r²SCAN gives tetragonal PbTiO3 in P4mm a m_h* (harmonic average over directions) of 0.521 mₑ. PBE+D3 predicts that InAlS3 in R32 has a m_h* (harmonic average over directions) of 0.677 mₑ. GGA-PBEsol gives ordered PbZr0.5Ti0.5O3 in P4/mmm a m_h* (harmonic average over directions) of 0.431 mₑ, a G_Hill of 89.30 GPa, a Hill Young's modulus E_H of 229.7 GPa, a second-order elastic constant C11 of 297.6 GPa and a second-order elastic constant C12 of 136.8 GPa. When PbZr0.5Ti0.5O3 (alloy) is measured, the shear modulus is 30 GPa (ceramic, sample possibly porous). mBJ gives SnGe2SiO8 in Imm2 (at 8 GPa) a m_h* (harmonic average over directions) of 1.579 mₑ. GGA-PBE predicts that ScNbO4 in P-4m2 has a m_h* (harmonic average over directions) of 1.429 mₑ. AM05 predicts that MgNiO2 in P3m1 has a m_h* (harmonic average over directions) of 1.612 mₑ and a highest spin magnetic moment among all atomic sites of 1.553 μ_B. GGA-PBEsol predicts that Na4SiCS6 in C2 (remark: doubtful) has a m_h* (harmonic average over directions) of 1.576 mₑ. GGA-PBE gives TiSiC2 in P-4m2 a m_h* (harmonic average over directions) of 1.214 mₑ.